Computed values

RPBE//rev-vdW-DF2 predicts that the dissociation of adsorbed CH₃CH(CH₃)OH into adsorbed CH₃CH(CH₃)O and H on PF₃-precovered Ir(111) (2.9 PF₃ per nm²) (1.03 nm² cell) has a barrier height from the adsorbed reactant to the transition state of 0.94 eV and a ΔΔE_TS (covered − clean, each vs. gas phase) of 0.09 eV.
r2SCAN+rVV10 gives antipolar o-HfO₂ (Pbca) with 3.12% of cation sites occupied by Si and 3.12% by Sn (stress-free, one quasi-random Hf30SiSnO64 cell) an average Bader charge of Si of 3.27 e, an average Bader charge of Hf of 2.73 e, an average Bader charge of Sn of 2.61 e and an average Bader charge of O of -1.37 e.
r2SCAN+rVV10 gives polar orthorhombic ZrO₂ (space group Pca2_1) with 6.25% of the cations replaced by La and 6.25% by Ta ((001) film at +2% biaxial strain, one quasi-random Zr28La2Ta2O64 cell, uniform polarization reversal with oxygen crossing the cation planes, through Pbcm) (remark: not checked against measurements) a transition-state energy for polarization switching, relative to the initial polar state of 137.1 meV per formula unit, an end-point energy difference of the switching path (final minus initial) at fixed dopant arrangement of -0.9 meV per formula unit and a ½ΔP on switching, c-axis component of 72.0 μC cm⁻².
RPBE-D3//r2SCAN+rVV10 predicts that WCl₅ adsorbed on germanium (100)-(2×1) terminated with one Cl per dimer atom (coverage 0.78 per nm², intact) (remark: not checked against measurements) has an adsorption energy E_ads (negative = exothermic) of -0.21 eV.
ωB97M-V/SMD//B3LYP-D4 predicts that aqueous H₂O₂ oxidation, with HF participating, of the Ge–Si bond in a cluster mimicking SiGe (Ge(SiH₃)₃-SiH₃) (3 further explicit waters, etchant at 1 mol/L, its parts already together, multistep oxidation) (remark: this method missed its lab check; ωB97M-V's barriers for Ge and SiGe are far above those from measured etch rates) has a Gibbs energy of activation at 25 °C taken as the largest increase from the reactants or any preceding minimum of 118.5 kJ/mol and a base-10 logarithm of the per-bond Eyring rate in s⁻¹ at 25 °C and a pre-associated etchant concentration of 1 mol L⁻¹ of -8.0.
r2SCAN-D4//ωB97X-D3(BJ) predicts that gaseous Ni(allyl)(hfac) (name: (allyl)(hexafluoroacetylacetonato)nickel) (remark: not checked against measurements; this method's vertical and adiabatic electronic energies are in an impossible order, so at least one is poor) has an adiabatic ionization energy (AIE) including structural rearrangement of the cation of 8.85 eV.
RPBE on r2SCAN geometries gives Ge migration by the vacancy mechanism in HfN [Fm-3m] (on N's site, paired with a vacancy of N, rich limits set by the pure elements or spontaneous vacancies, ignoring other compounds) (remark: the same calculation in r2SCAN missed its lab check; diffusion in real samples may be far faster) an Ea for diffusion, equilibrium cv, Hf-rich of 3.23 eV and an Ea for diffusion, equilibrium cv, N-rich of 3.99 eV.
HSE06 ΔSCF on r2SCAN+rVV10 geometries predicts that a surface Zr atom (bonded to 6 O; 1.4 Å below the adsorbate-free surface's top heavy atom) beside intact adsorbed acetone on ZrO₂(1̄11) (monoclinic, hydroxylated, bridging OH at 4.5 nm⁻²) (coverage 0.75 per nm²) (remark: its lab check passed, but had no case like this; a bond of the surface opens; less sure for a transition metal in a compound) has a Zr 3d5/2 core-level shift with respect to the substrate line of 0.41 eV.
HSE06 predicts that Pd incorporated on the Zn sublattice (Pd_Zn) in zinc monoxide (in its lowest form at each charge) (remark: not checked against measurements) has a hydrostatic strain-induced shift in formation energy for charge state q = -1 at ΔV/V = -1.5%, with EF at the valence band maximum of 79 meV, a hydrostatic strain-induced shift in formation energy for charge state q = -1 at ΔV/V = +1.5%, with EF at the valence band maximum of -82 meV, a change in defect formation energy at -2% biaxial strain in the (001) plane for charge state -1, with the Fermi level at the VBM of 161 meV, a change in defect formation energy at +2% biaxial strain in the (001) plane for charge state -1, with the Fermi level at the VBM of -192 meV, a strain-induced shift in formation energy for the lowest-energy defect orientation, uniaxial stress along [100], -1% strain, q = -1, EF = E_VBM of -6 meV and a strain-induced shift in formation energy for the lowest-energy defect orientation, uniaxial stress along [100], +1% strain, q = -1, EF = E_VBM of -66 meV.
HSE06-D3(BJ)//r2SCAN+rVV10 with a ωB97M-V cluster correction predicts that the etch step (*Si)CH3 + *Si-H → *Si-*Si + CH4(g) (CH4 leaving, with a neighbour's H; once the site has reacted with 2 H2) on SiC (4H polytype, (0001̄) surface, each top C singly H-terminated) (0.98 nm² cell) (remark: r2SCAN+rVV10 missed its lab check on barriers; may include the relief of strain in an etched pit; on the hexagonally stacked one of this polytype's two terraces; other bonds change too) has a reverse barrier from the adsorbed products of 2.52 eV.
r2SCAN + Boltzmann transport with a constant mean free path gives LuPdGe [Imm2] (r2SCAN structure, axes a < c < b) (remark: this method missed its lab check; so anisotropic that a polycrystal's value can lie far from the mean) an apparent charge-carrier density from the modulus of the mean Hall constant at 295 K of 1.45 ×10²² cm⁻³ and a Hall mobility at 295 K normalized to a 1 nm mean free path of 1.65 cm2/V·s.
PBEsol on HSE06 geometries predicts that a vacancy of P next to interstitial H in zinc-blende GaP [F-43m] (charge -1, spin 1/2, about Cs symmetry, nucleus: Ga with 1 H at 1.59 Å and 3 P at 2.35 to 2.38 Å, 3.75 Å from the atom with the most spin) has a ∫(ρ↑ − ρ↓) dV over the atom's Voronoi cell of 0.032 electrons.
r2SCAN+rVV10 gives the reaction Si-CH3 + HBr → Si-Br + CH4 of one molecule with one Si-CH3 bond in organosilicate glass (SiCOH) with one methyl group to three Si (modelled as Si30C10O55H30) (at one 1.83 Å bond picked as typical, with the attacked Si bonded to 3 O and 1 C, and the leaving C to 3 H and 1 Si at angles of 110°, 110° and 112° to the bond, before the molecule comes) (remark: the glass is a bond-switching model) a net charge on the attacked Si by Bader partitioning of 3.15 e and a QTAIM charge of the leaving C atom of -0.78 e.
LAK on r2SCAN geometries predicts that cubic SrTiO₃ (Pm-3m) containing 6.2×10²⁰ cm⁻³ substitutional Ge on Ti sites (3.7% site fraction) (periodic array of neutral dopants, at the undoped r2SCAN lattice, no spin-orbit coupling) (remark: not checked against measurements) has a root-mean-square matrix element for electron scattering by dopants, multiplied by the cell volume, at wavevector transfer 0.54 Å⁻¹ and 0.04 eV from the band edge of 42 eV Å³.
HSE06 predicts that In on Si's site next to Zn on Si's site in diamond cubic Si [Fd-3m] (net spin 1 μB at charge 0 and 0 μB at charge -1) (remark: other motions may carry the capture; such barriers missed their lab check, and real ones can be far lower) has a Marcus barrier for hole capture in charge state -1 of 0.23 eV.
r2SCAN+rVV10 gives the etch step *Al + *NH2 + HI(g) → *Al-I + NH3(g) (HI turning NH2 into NH3) on NH₂/H-terminated AlN(101̄0) (one NH₂ per surface Al, one H per surface N) (0.93 nm² cell) a calculated initial thin-slab band gap including surface states of 4.14 eV and a calculated gap between the highest occupied and lowest unoccupied levels of the thin slab, surface states included, after the step and loss of any gaseous product of 4.01 eV.
ωB97X-D3(BJ) gives the transition state for the oxidative addition reaction CoCl₂ + CH₄ → CoH(CH₃)Cl₂ in the gas phase (doublet path) a breaking carbon–hydrogen bond distance of 2.33 Å, a breaking-bond C-H MBO of 0.03, a r(Co–C) for the bond being formed of 1.92 Å, a MBO of the forming Co–C bond of 0.95, a r(Co–H) for the bond being formed of 1.41 Å and a MBO of the forming Co–H bond of 0.88.
r2SCAN gives an O atom (bonded to 3 Ga; 3.94 Å from the defect) at an O vacancy (charge 0; the missing O was bonded to 1 In and 2 Ga; nearest metals Ga at 1.7 Å, In at 1.8 Å, Ga at 2.4 Å, Ga at 3.4 Å and Ga at 3.4 Å) in amorphous ternary oxide containing indium and gallium in a mole ratio of 1 to 2 (remark: such values missed their lab check; a learned potential made the glass; it may ionize in a larger cell) a C_Q (e²qQ/h) of ¹⁷O of 6.24 MHz and a ηQ of 0.64.
r2SCAN predicts that aluminum on the gallium sublattice at the As-core 30° Shockley partial dislocation in gallium monoarsenide [F4̄3m] (Burgers vector 1/6⟨112⟩, line along ⟨110⟩, glide plane (111), core structure: glide set, with its core atoms paired along the line, one defect per 16.0 Å of line) has an Al nearest-neighbour distance at the dislocation core (q = 0) of 2.43 Å, a net atomic charge of Al at the dislocation core from Löwdin population analysis, charge state 0 of 0.37 e, a distance of the lowest-energy site from the dislocation core centre, charge state 0 of 3.2 Å and an excess Voronoi volume, in the undecorated dislocation core, of the lowest-energy site for defect charge 0 of 5.7 %.
ωB97M-V/SMD//B3LYP-D4 predicts that the Zr–O bond-breaking reaction of Zr(OH)₃-OZr(OH)₃ (ZrO₂ cluster model) in water with NH₂OH as the O-nucleophile (3 further explicit waters, etchant at 1 mol/L, a path on which the metal first binds the new group) (remark: this method missed its lab check; the metal has fewer neighbors than in many solids, so may react far more easily than its film; the metal may hold too few waters; ωB97M-V's barriers on metals are below measured ones; forms with a further bridge, which can be much lower, were left out) has a Gibbs energy of activation at 25 °C taken as the largest increase from the reactants or any preceding minimum of 53.9 kJ/mol and a lg(k/s⁻¹) per bond from Eyring theory at 25 °C and c(etchant) = 1 mol/L of 3.4.
HSE06 on r2SCAN geometries predicts that an O atom (bonded to 2 Ga and 1 Zn; 3.22 Å from the defect) at an O vacancy (charge 0; the missing O was bonded to 2 In, 1 Ga and 1 Zn; nearest metals In at 1.7 Å, Ga at 1.8 Å, Zn at 2.2 Å, In at 2.4 Å and In at 3.4 Å) in amorphous In-Ga-Zn-O (In:Ga:Zn = 3:2:1) (remark: such values missed their lab check; a learned potential made the glass) has a C_Q (e²qQ/h) of ¹⁷O of 4.97 MHz.
PBE0-D3(BJ)/SMD//B3LYP-D4 with no outer waters gives the aqueous conversion of [Hf(C2H5O2)(OH)(H2O)6]²⁺ (dodecahedral, singlet, ligand bound by 1 alcohol O, protonated at alcohol O) to [Hf(C2H5O2)(OH)(H2O)4]²⁺ (octahedral, singlet, ligand bound by 1 alcohol O, protonated at alcohol O) (balanced by liquid water; ligand, in any protonation state: ethylene glycol) (remark: not checked against measurements) a standard ΔG at 25 °C of -15.9 kJ/mol.
r2SCAN+rVV10 gives the reaction Si-OH + H2S → Si-SH + H2O of one molecule with one Si-OH bond in amorphous Si₃₆O₇₅H₆ cell representing SiO₂ with one OH per six silicon atoms (at one 1.61 Å bond picked as typical, with the attacked Si bonded to 4 O, and the leaving O to 1 H and 1 Si at an angle of 120° to the bond, with the molecule beside it, before it reacts) (remark: the glass is a bond-switching model) a net charge on the attacked Si by Bader partitioning of 3.26 e, a QTAIM charge of the leaving O atom of -1.47 e, a net atomic charge of the molecule's S from Bader analysis of 0.01 e and a Bader effective charge of the H atom that undergoes transfer of 0.01 e.
ωB97M-V/SMD//B3LYP-D4 gives V–O bond scission in VO(OH)₂-OVO(OH)₂, a molecular model of V₂O₅, via acidic hydrolysis with H₃O⁺ in water (3 further explicit waters, etchant at 1 mol/L, hydrolysis) (remark: this method missed its lab check; includes the metal's uptake of water; the metal may hold too few waters; forms with a further bridge, which can be much lower, were left out) a relative electronic energy of the pre-reactive complex (separated reactants set to zero) of -45.4 kJ/mol, an electronic barrier to V–O bond scission measured from the separated reactants of -15.9 kJ/mol and an electronic energy of the post-reactive complex measured from the reactants at infinite separation of -28.6 kJ/mol.
LAK on r2SCAN geometries predicts that a Ga atom (bonded to 5 O at 1.87 to 2.04 Å) in amorphous ternary oxide containing indium and gallium in a mole ratio of 2 to 1 (defect-free, quenched sample 4) (remark: such values missed their lab check; a learned potential made the glass) has a C_Q(⁷¹Ga) of 14.6 MHz.
HSE06+rVV10 on r2SCAN+rVV10 geometries gives Cr on free-standing pristine graphene under +2% biaxial strain (tensile) (remark: the same calculation in r2SCAN+rVV10 missed its lab check) a depth of the deepest binding site below the free-atom energy (positive if bound) of 0.33 eV and a transition-state energy relative to the isolated atom, for passage through the sheet of 8.00 eV.
r2SCAN+rVV10//rev-vdW-DF2 predicts that Ir(cyclo[CCHCHCHCH]) adsorbed on Si-terminated IrSi(011) (axes b < a < c) precovered with 15.3 Si per nm² (1.57 nm² cell) (remark: the same calculation in rev-vdW-DF2 missed its lab check on clean surfaces; an adsorbed state may be short-lived; the layer is metastable) has a ΔEf (vs. Ir(s), CH₄(g), H₂(g)) of 4.75 eV and a weakening of adsorption relative to the clean surface (positive if weaker) of -1.40 eV.
PBEsol gives the [12̄10]-oriented step edge, as found on vicinal surfaces inclined toward (101̄0), on the (101̄1) face of cobalt metal [P6₃/mmc] (unreconstructed, terrace ending in a close pair of planes, one layer high, from the vicinal (30-32) surface with terraces 12.5 Å wide, lowest-energy edge termination in PBEsol, whose least coordinated atom is Co with 8 neighbours, mean over the Co atoms with 8 neighbours within 2.92 Å) an outward relaxation perpendicular to the vicinal surface relative to the bulk-terminated position of -0.07 Å, a mean bond strain with respect to the bulk crystal of -1.1 %, an occupied d-band center relative to the Fermi level of -2.02 eV and an atomic moment μat of 1.76 μ_B.
rev-vdW-DF2 gives the band of the Ga-O stretch of OH bonded to Ga and In (one mode per cell) at the reacting site after the step O-SiH2(NHtBu)* + H2O → O-SiH2(OH)* + tBuNH2 (earlier: SiH2(NHtBu)2 binds at O-H and loses NHtBu as tBuNH2) on amorphous InGaZnO₄ surface carrying 6.9 × 10¹⁴ OH/cm² (1.2 nm² cell) (remark: one small patch, and a learned potential made the glass; the product may have lower forms) an avg. bond length (stretching bonds) of 1.900 Å.
r2SCAN predicts that an extra Ta atom in amorphous Ta36Si14N50 (relaxed from the largest voids, mean over sites) (remark: not checked against measurements; a learned potential made the glass; an estimate, as the glass settled further at some sites; the glass settled further at some sites) has a solution energy referenced to bulk Ta of -0.19 eV.
PBEsol gives the band of the torsion of OH bonded to Si (mixed with the C-O stretch of O bonded to Al and C; the lower in wavenumber of 2 such; one mode per cell) at the reacting site after the step O-SiMe3* + AlMe2(OiPr) → O-AlMe(OiPr)* + SiMe4 (earlier: SiMe3(NMe2) binds at O-H and loses NMe2 as HNMe2) on hydroxylated (101) face of α-cristobalite SiO₂ with 4.9 OH nm⁻² present as single silanols (1.6 nm² cell) (remark: not checked against measurements; the product may have lower forms; rough, from few k-points) an infrared band strength per cell, summed over the two in-plane axes of 63 km/mol.
HSE06 gives the •Ge≡Ge3 defect near the GeO₂/Ge(111) interface (1.0 Å into the Ge from interface 1, total charge 0, reaction: Ge• + H2 → Ge-H + H) (remark: one path at one site in one model; the released atom ends up bonded, not free; may include a change elsewhere in the stack; not checked against measurements) a reverse reaction barrier of 0.96 eV.